Computed values

crystal	system	method	remark	result
gas-phase reaction MnCp(CO)2(PEt3) → MnCp(CO)2 + PEt3	-	CCSD(T)//PBE0-D3(BJ)	a ground state's spin is unsure	bond dissociation enthalpy at 298 K 249.4 kJ/mol
gas-phase reaction GaH2F → GaHF + H	-	r2SCAN-D4//PBE0-D3(BJ)	not checked against measurements	bond dissociation enthalpy at 298 K 317.7 kJ/mol
the gas-phase reaction ZrF4(py) → ZrF4 + pyridine	py: pyridine	ωB97M(2)//PBE0-D3(BJ)	not checked against measurements	bond dissociation enthalpy at 298 K 104.0 kJ/mol
gas-phase reaction ZnEtCl → ZnCl + Et	-	ωB97M-V//PBE0-D3(BJ)	this method missed its lab check	bond dissociation enthalpy at 298 K 289.0 kJ/mol; Gibbs energy of reaction at 298 K and 1 bar 239 kJ/mol; Gibbs energy of reaction at 500 K and 1 bar 204 kJ/mol; Gibbs energy of reaction at 700 K and 1 bar 169 kJ/mol